Computed values

At the PET-OMat-S (machine-learned potential) level, tetragonal Cu2ZnSiTe4 in #121 (external pressure of 4 GPa) shows a volume of 25.5 Å³/atom.

At the PBE level, PtRuGeSi in Pm shows a volume of 15.3 Å³/atom.